{"formula": "TiTa2Mo", "sg": "Immm", "case": "(010) surface", "xc": "DFT (r2SCAN)", "vacuum work function [eV]": 4.7}
{"formula": "Ag2S3", "sg": "Fdd2", "case": "(120) surface", "xc": "r²SCAN+rVV10", "remark": "may be polar", "E_surf [J/m^2]": 0.4}
{"formula": "Na4UO5", "sg": "I4/m", "xc": "r²SCAN+rVV10", "computed band gap [eV]": 2.4}
{"formula": "HgTeSe2", "sg": "C2/m", "case": "(100)-oriented surface", "xc": "r²SCAN+rVV10", "IP [eV]": 5.3}